First-principles data

compound  space group  system  functional  remark  result
CH₂OH adsorbed on the (111) surface of rhodium precovered with 1.3 hfac per nm²  -  1.57 nm² cell, hfac: hexafluoroacetylacetonate  RPBE//rev-vdW-DF2  the same calculation in rev-vdW-DF2 missed its lab check on clean surfaces  formation energy (against CH4(g), H2O(g) and H2(g)) 1.54 eV
H-terminated diamond(100)-(2×1) with one H per dimer atom  -  etch step (*C)2(*CH)CH + O(g) → (*C)2(*CH)C• + OH(g) (O• taking H), 1.01 nm² cell  HSE06-D3(BJ)//r2SCAN+rVV10  not checked against measurements; other bonds change too  reaction energy (from the separated reactants to the separated products) 0.05 eV; reaction energy (from the separated reactants to the adsorbed products, before desorption) -0.96 eV; desorption energy of the gaseous product 1.01 eV
the gas-phase dissociation Al(CH2SiMe3)Cl2 → AlCl2 + CH2SiMe3  -  -  CCSD(T)//ωB97X-D3(BJ)  not checked against measurements  bond dissociation energy at 0 K 3.66 eV
MgO  Fm-3m  Pd on Mg's site, charge 0, spin 1, about Oh symmetry, nucleus: O with 5 Mg at 2.04 to 2.11 Å and 1 Pd at 2.20 Å, 2.2 Å from the atom with the most spin, mean of 6 alike  DFT-HSE06  -  net p spin on the atom (in its PAW sphere) 0.086 electrons
aqueous reaction of water with the SiCN model cluster SiF₃-NHSi(CH₃)₃ that breaks the Si–N bond  -  3 further explicit waters, in pure water, associative path  ωB97M-V/SMD//B3LYP-D4  this method missed its lab check; no saddle was found, so a constrained structure stands in for it  Gibbs energy of the fourth transition state relative to the separated reactants (Si-N breaks, 25 °C) 5.7 kJ/mol
O vacancy near the interface of SiO2 on Si3N4 (model 2)  -  4.2 Å into the amorphous SiO2 from interface 1, at a site bonded to 2 Si  DFT-HSE06  one site in one model  net spin moment (charge state +1) 1 μB; shortest distance across the vacancy, Si-Si (charge state +1) 4.04 Å; largest Hirshfeld spin of one atom, on Si (charge state +1) 0.67 μB
amorphous In-Zn oxide (In:Zn = 1:2)  -  H atom (of a hydroxyl; nearest O at 0.969 and 2.29 Å; its O has Zn at 2.03 Å (which has 5 O), Zn at 2.05 Å (4 O), In at 2.26 Å (6 O)) at interstitial H (charge +1; as a hydroxyl; nearest metals Zn at 2.4 Å, Zn at 2.4 Å, Zn at 2.5 Å, Zn at 2.6 Å and In at 2.8 Å)  DFT-r2SCAN  such values missed their lab check, which had only other elements; a learned potential made the glass  quadrupole coupling C_Q of ²H 0.292 MHz; field-gradient asymmetry η 0.01
regular C-C bond with added NH near the interface of SiO2 on the polar faces of 4H-SiC (model 4)  -  1.1 Å into the 4H-SiC from interface 1, the Si face, (0001), of 4H-SiC against SiO2  DFT-HSE06  one site in one model; the defect moves or rebonds away from this site  net spin moment (charge state 0) 0.00 μB
monoclinic zirconium oxide  P2₁/c  La–Sc complex (LaZr–ScZr), charge -1, spin 1/2, about C1 symmetry, nucleus: O with 1 O at 2.12 Å, 3 Zr at 2.18 to 2.21 Å and 1 Sc at 2.66 Å, 2.12 Å from the atom with the most spin  PBEsol on HSE06 geometries  this charge is never the stable one  isotropic ¹⁷O hyperfine coupling a -55.0 MHz; axial ¹⁷O hyperfine coupling b (A∥ = a + 2b) -66.8 MHz; quadrupole coupling eQVzz/h of ¹⁷O -5.95 MHz; net spin on the atom (in its Voronoi cell) 0.426 electrons
reaction Ni(EtCp)2* → Ni(cyclo[C(CHCH3)CHCHCHCH])(EtCp)* + H* on Al-terminated Ni2Al3(10-11)  -  -  RPBE//rev-vdW-DF2  this method puts whole depositions too far uphill  reaction energy (each species adsorbed separately) -1.81 eV
gaseous Ta(OH)2  -  name: dihydroxotantalum  binary-encounter-Bethe (BEB) theory on G0W0 levels//ωB97X-D3(BJ)  not checked against measurements; a ground state's spin is unsure  peak total electron-impact ionization cross section 10.5 Å²; electron energy at the peak of the ionization cross section 68 eV
bare tetragonal SrTiO3(001), SrO-ended  -  ordered monolayer of the carboxylic acid C5H10O2 (R-COOH → RCOO* + H*, R = butyl, H* on a surface anion)  optB88-vdW on rev-vdW-DF2 geometries  this kind of calculation missed its lab check  packing density with the lowest energy per molecule (out of 3.3 and 4.95) 3.30 molecules/nm²
gas-phase protolysis Sc(Me-amd)Cp2 + HCl → ScCp2Cl + HMe-amd  -  HMe-amd: N,N'-dimethylacetamidine, Me-amd: N,N'-dimethylacetamidinate  r2SCAN-D4//ωB97X-D3(BJ)  the same calculation in ωB97M-V missed its lab check on activation energies  transition-state enthalpy at 298 K (relative to the separated reactants, singlet path, step 1 of 2) -48.3 kJ/mol
amorphous ternary oxide containing indium and zinc in a mole ratio of 1 to 5  -  O atom (bonded to 1 In and 3 Zn; 3.16 Å from the defect) at interstitial H (charge -1; as a hydroxyl; nearest metals Zn at 2.4 Å, Zn at 2.5 Å, Zn at 2.7 Å, Zn at 2.8 Å and Zn at 2.8 Å)  DFT-r2SCAN  such values missed their lab check; a learned potential made the glass; it may ionize in a larger cell; metals trap two of the electrons, and in HSE06 such forms are almost never as stable as charge +1  quadrupole coupling C_Q of ¹⁷O 1.52 MHz; field-gradient asymmetry η 0.66
CCO on Al/Cu-terminated η2-CuAl(001) (axis setting b < c < a)  -  -  rev-vdW-DF2  -  shortest bond from adsorbate C to surface Al 2.07 Å; shortest bond from adsorbate O to surface Al 1.96 Å; C-C bond length within the adsorbate 1.27 Å; C-O bond length within the adsorbate 1.24 Å
4H-carborundum  P6₃mc  Si–N complex (Si_C–Nᵢ), in its lowest form at each charge  DFT-r2SCAN  not checked against measurements  relaxation volume (charge +1, Fermi level at the valence band top) 18.6 Å³; relaxation volume (charge +1, Fermi level at the conduction band bottom) 19.0 Å³; slope of the formation energy with tensile biaxial strain in the (001) plane (charge +1, Fermi level at the valence band top) -438 meV/%; slope of the formation energy with tensile strain under uniaxial stress along [100] (charge +1, Fermi level at the valence band top, minimum over orientations) -284 meV/%; slope of the formation energy with tensile strain under uniaxial stress along [100] (charge +1, Fermi level at the valence band top, maximum over orientations) 36 meV/%